Calculated properties

compound  system  functional  remark  result
perovskite cell of 8 SrTiO₃ units with co-substitution of 2 Sr by La and 2 Ti by Ga  single stress-free SQS cell, Cm  PBEsol  not checked against measurements  lowest Γ-point optical phonon frequency (40-atom cell, no LO-TO splitting) 27 cm^-1; highest Γ-point optical phonon frequency (40-atom cell, without LO-TO splitting) 797 cm^-1
8-formula-unit anatase TiO₂ cell containing 1 Bi_Ti and 1 F_O  most stable of the configurations tested, unstressed, P1 space group  PBEsol  not checked against measurements; functionals give different space groups  lowest Γ-point optical phonon frequency (24-atom cell, no LO-TO splitting) 54 cm^-1; highest Γ-point optical phonon frequency (24-atom cell, without LO-TO splitting) 807 cm^-1